Simulation summary

Mo in Im-3m, at 6 GPa by DFT-r2SCAN => electronic density of states near the Fermi level (within about 0.2 eV) 0.564 states/eV per atom, ⟨vF⟩ 8.487 10⁵ m/s